DFT results

1. AuNaTe [Cmcm, no. 63]: r2SCAN magnetic moment 0.00 μB/atom
2. PtK$_{2}$RbGe$_{4}$ [Pmmn, no. 59]: r2SCAN+rVV10 cell volume per atom 29.4 A^3/atom
3. InAuCl$_{4}$ [C2/c, no. 15]: HSE06 theoretical minimum direct band gap 2.54 eV
4. NbTiZr$_{2}$Sb$_{2}$ [P$\bar{4}$m2, no. 115]: PBEsol cell volume per atom 20.1 A^3/atom